Calculated properties

[r²SCAN] orthorhombic PbZrO3 (0 1 1) surface, outermost layer O, subsurface O and O: surface energy = 1.06 J/m²
[PBE0] beta-Ga2O3, C–F complex (C_O–F_O) (remark: C_O–F_O(+6) may not be converged; C_O–F_O(+5) may not be converged): trap level E_t − E_v (6+/5+) = 0.85 eV
[r2SCAN with HSE06 band edges] Sr3GeO5 in P4/ncc, O vacancy, site 4c at 0.25 0.25 0.21 (remark: further charges may be stable): ZPL for capture of a valence-band hole (initial charge state +1) = 2.91 eV, relaxation energy E_rel (hole capture, initial charge +1) = 1.09 eV, average vibrational quantum for hole capture by a center of charge +1 = 40 meV, lower bound on the Huang–Rhys factor S for hole capture in charge state +1 = 27.1, classical barrier for nonradiative hole capture in charge state +1 = 0.75 eV, emission peak energy for radiative hole capture in charge state +1 = 1.81 eV
[r2SCAN+rVV10 with HSE06 band edges] MgZnSe2 in R3m, interstitial H: trap level E_t − E_v (+/-) = 1.66 eV, trap depth E_c − E_t (+/-) = 1.11 eV
[HSE06] InSb0.244P0.756 in F-43m, random substitutional alloy: computed energy gap = 0.92 eV
[r²SCAN] Sr4PtZr3O12 in P-1, (100) surface, ending in O over O and O: mean surface excess energy per unit area = 1.46 J/m², E − E_VBM of occupied surface states = 0.25 eV, surface LUMO depth below the bulk conduction band minimum = 0.97 eV, average tensile surface stress (τ_11 + τ_22)/2 = 0.9 N/m
[r2SCAN+rVV10 with HSE06 band edges] Rb2Pt3S4 in Fmmm, H in an interstitial position: no. of unpaired e⁻ (charge +1) = 0.00, no. of unpaired e⁻ (charge 0) = 1, no. of unpaired e⁻ (charge -1) = 0.00
[r²SCAN] TaCo2B in P21/c, neutral B vacancy, B-rich: energy of formation = 2.45 eV
[r2SCAN+rVV10] Sr2PdCu in R3m: energy of exfoliation = 44.0 meV/Å^2, energy per atom required to isolate a layer from the bulk = 180 meV per atom, monolayer DOS at E_F = 0.45 per eV per atom, work function of the layer = 2.83 eV, M_tot (monolayer) = 0.50 μB per formula unit
[HSE06] Zn1.8Mg0.2PN3 in Cmc21, random alloy: computed E_g (with SOC) = 4.27 eV, computed minimum direct band gap over the sampled k-points = 5.13 eV, computed band gap bowing parameter = 0.16 eV
[r2SCAN+rVV10 with HSE06 band edges] K3Al2As3 in P21/m, Si replacing Al: no. of unpaired e⁻ (charge +1) = 0.00, no. of unpaired e⁻ (charge 0) = 1, no. of unpaired e⁻ (charge -1) = 0.00
[r²SCAN] AlCr5Se8 (3 1 1) surface in F-43m, outermost layer Cr (out of 3 Cr), subsurface 2 Se (out of 3 Se) and Cr, from the bulk band edges: electron affinity (EA) = 4.07 eV
[r²SCAN] Fe9Co7 (1 1 1) surface in Pm-3m, outermost layer 3 Fe (out of 4 Fe), subsurface 4 Co: electron work function = 4.15 eV
[r2SCAN+U] 1:2 ordered perovskite Ba3NiNb2O9, neutral O vacancy, site 6i at 0.17 0.83 0.67, O-rich: energy of formation = 6.06 eV
[r2SCAN+rVV10] TmSb (1 1 1) surface in Fm-3m, outermost layer half a layer of Sb, subsurface Tm: vertical relaxation of surface antimony (negative towards the centre of the slab) = 0.03 Å
[r²SCAN] CdSiP1.5As0.5 in I-42d, random substitutional alloy: formation energy from the elements = -0.27 eV/atom